Compound; Space group; Theory; Volume [Å³ per atom]
Zr6InBi; Pm-3; r2SCAN; 23
La4Zn4Si3Ge; C2, No. 5; r2SCAN; 23
Ca4SnGeTe6; C2/m, No. 12; HSE06; 32
Fr4K2ICl5; P-3m1; PBEsol; 41
Ba4As2S; Fd-3m, No. 227; HSE06; 44
LaNi3Zn2; Cmcm, No. 63; PBEsol; 16
AlVO4; Fd-3m, No. 227; r2SCAN; 11
In2GaBNP3; P1; PBEsol; 17
Cd2HgZn2S5; Cm, No. 8; HSE06; 23
Mg2SiGePAs3; P1, No. 1; PET-OMAD-S (machine-learned potential); 23
La2Cr2CSi2; I4/mmm, No. 139; r²SCAN+rVV10; 18
InAl2PSb2; Cm; r2SCAN; 28
K2SrZn2Se3S; Cm; PBEsol; 27
Mg2Y4MnCrB2; I4/mmm, No. 139; MACE-MPA-0 (machine-learned potential); 21
Hg8MgCdSe8Te2; C2; PET-MAD-S 1.6+D3(BJ) (machine-learned potential); 30
Ru4Co5; I4/mmm, No. 139; r2SCAN; 12